When CsNpVBr6 (P312) is calculated with r2SCAN+U+rVV10, the Np spin moment magnitude (with SOC) is 3.63 Bohr magnetons and the V spin moment magnitude (with SOC) is 2.59 Bohr magnetons. When Ba₂ZnPuS₅ (Cmc2₁) is calculated with r2SCAN+rVV10, the Pu spin moment magnitude (with SOC) is 3.80 Bohr magnetons and the total spin magnetization with SOC is 3.86 μB per formula unit. We ran r2SCAN+U on AcCrO₃ (Pm-3m) and found that its Cr spin moment magnitude (with SOC) is 2.36 Bohr magnetons. When LaEu₂TaO₆ (C2/m) is calculated with r²SCAN, the Eu spin moment magnitude (with SOC) is 6.67 Bohr magnetons and the total spin magnetization with SOC is 13.96 μB per formula unit. When NpSe₄Cl₆ (P-1) is calculated with r2SCAN+rVV10, the Np spin moment magnitude (with SOC) is 2.68 Bohr magnetons and the total spin magnetization with SOC is 2.87 μB per formula unit. When Li₂PaSn₃Se₆ (C2/m) is calculated with r2SCAN+rVV10, the Pa spin moment magnitude (with SOC) is 0.91 Bohr magnetons. We ran r²SCAN on Ti₂CoIr₂CuAl₂ (P-4m2) and found that its Co spin moment magnitude (with SOC) is 1.52 Bohr magnetons. When Fe₂Rh₇Pt₂ (P-1) is calculated with r²SCAN, the Fe spin moment magnitude (with SOC) is 3.37 Bohr magnetons.